Computed values

a free-standing (111) film of 2 cation layers cut from polar orthorhombic (Pca21) ZrO2, polar axis c, with 4 × (O replaced by 2 F) on each face per 46 Å² cell, faces named by its polarization as cut by HSE06 on r²SCAN+rVV10 geometries (remark: not checked against measurements; the film left that phase as it relaxed, and what it became depends on the search; the phase may yet survive in DFT) → vacuum level at the polarization's positive face minus that at its negative face -0.13 eV
vacuum-separated Hf<sub>0.5</sub>Zr<sub>0.5</sub>O<sub>2</sub> (101) slab containing 7 cation planes and constructed from the non-centrosymmetric orthorhombic structure (space group Pca2_1), polar axis c, Hf and Zr in alternate planes, bare by r²SCAN on r²SCAN+rVV10 geometries (remark: not checked against measurements; it may have no barrier to the lower form; only metastable) → vacuum level at the polarization's positive face minus that at its negative face -1.92 eV